rock-salt ThGe by DFT (r2SCAN) => theoretical band gap 0.00 eV
MnGa2 in P4/mmm by DFT (r2SCAN) => volume 16.3 Å³ per atom
Sr2Fe2O5 in Fmmm by HSE06 (on a learned potential's structures, which DFT didn't relax again where its forces were small, with any size correction from that potential's own relaxations, and in HSE06's lattice) => migration barrier for interstitial H along the easiest path, by HSE06 0.495 eV
Tc2Co3Ga in Cmmm by DFT (r2SCAN) => largest atomic moment 1.82 μB, magnetisation 1.13 T, size of the spin polarisation at Fermi level 19 %, lead of parallel spins over the best other order 28 meV per magnetic atom
SrBiSbO6 in P312, neutral bismuth monovacancy (VBi), Bi-rich by DFT (r2SCAN) => defect formation energy 8.79 eV
CaU2O6 in P-3m1 by DFT (r2SCAN) => density 8.64 g/cm³, energy above competing phases 14 meV/atom, cohesive energy 6.90 eV/atom
A-site-ordered perovskite SrCu3Sn4O12 by r2SCAN+U (on a learned potential's structures, which DFT didn't relax again where its forces were small, with any size correction from that potential's own relaxations) => migration barrier for O by vacancies in all three directions 0.97 eV
rock-salt ThN in Fm-3m, (100) surface by the study of adsorption in HSE06+D4 (starting from r2SCAN's structures) => adsorption energy of O by HSE06+D4 -1.48 eV
Mg2Pd3Sb in P-3m1 by DFT (r2SCAN) => volume 16.6 Å³ per atom
TiVIr2(001) surface in Cmcm by DFT (r2SCAN) => surface energy 2.83 J/m²
ScCoC2 in P4/nmm by r2SCAN+rVV10 => elongation of the equilibrium shape 1, flatness of the equilibrium shape 1.012, mean surface energy of the equilibrium shape 1.97 J/m², formation energy of a 5 nm particle -0.207 eV per atom
scheelite-type PrAsO4 by hybrid DFT (HSE06) (remark: 4f levels left out) => theoretical band gap 6.30 eV
C14 Nb2Ni3Si(10-12) surface by DFT (r2SCAN) => surface energy 2.62 J/m²
Au2InGe in Pmmn by DFT (r2SCAN) => net moment 0.00 μB per atom
alpha-Ge3N4 by r2SCAN+rVV10 => density-of-states mass of the electrons 0.26 mₑ, density-of-states mass of the holes 5.97 mₑ, electrons' least distance to the next band, among the states near their edge 1.54 eV, electron mass in the lightest direction 0.26 mₑ, electron mass in the heaviest direction 0.27 mₑ, distance from the electrons' edge to the other spin's 0.00 eV
LiSr2ReN4 in P2_1/m by DFT (r2SCAN) => net moment 0.00 μB per atom
Ag2CdZn3Ga2S8 in P1 by DFT (r2SCAN) => energy of formation -0.78 eV per atom
Ca2Pd4As3 in P-62m, neutral calcium monovacancy (VCa), Ca-rich by DFT (r2SCAN) => defect formation energy 2.87 eV
SrPdAs(10-13) surface in P6_3/mmc by DFT (r2SCAN) => surface energy 0.92 J/m²
Sc4CuGa3 in R-3m by DFT (r2SCAN) => density 5.14 g/cm³, energy above competing phases 48 meV/atom, cohesive energy 4.13 eV/atom, states at Fermi level 0.68 per eV per atom
La2Pt6Al in P-3m1, (0001) surface by RPBE => adsorption energy of O by RPBE 1.43 eV
K2NiF4-type Rb2ZnF4 in I4/mmm by evGW0 from r2SCAN => least direct gap by evGW0 10.51 eV
TiTa3N6 in P2_1/m, face: (3 0 -1) by DFT (r2SCAN) => surface energy of the lowest termination of (30−1) 0.65 J/m², work function of the lowest termination of (30−1) 5.07 eV
Lu3SbSe2 in P-3m1 by r2SCAN+rVV10 => energy of the cheapest swap of two unlike atoms 5.70 eV
CaMgAl3 in I-4m2 by DFT (r2SCAN) => shear modulus 41 GPa, Young's modulus 98 GPa
SrRh2Ge2(001) surface in I4/mmm, slab: large by DFT (r2SCAN) => adsorption energy of CO by r2SCAN -0.883 eV
Sc4BiS2 in Cmcm by DFT (r2SCAN) => elongation of the equilibrium shape 1.31, flatness of the equilibrium shape 1.01, share of the equilibrium shape on its main form of face 59 %, mean surface energy of the equilibrium shape 0.857 J/m², formation energy of a 5 nm particle -1.336 eV per atom, sphericity of the equilibrium shape 0.88
Al2Se3(0001) surface in P-3m1 by r2SCAN+rVV10 => ionization potential 6.53 eV
Li2Mo3S4 in P1 by r2SCAN+rVV10 => energy of formation -1.08 eV per atom
C2N2Se in Cmce, substitutional arsenic impurity at the selenium site (AsSe) by the study of a defect (r2SCAN+rVV10, along one configuration coordinate) => defect's Huang-Rhys factor 4.0, room-temperature width of the acceptor's emission band 0.344 eV
beta-GaO(OH) in Pmn2_1, (100) slab by HSE06, as a correction to r2SCAN+rVV10 => ionisation energy by HSE06 8.14 eV, electron affinity by HSE06 2.72 eV
full-Heusler Pd2HfGa by DFT (r2SCAN) => theoretical band gap 0.00 eV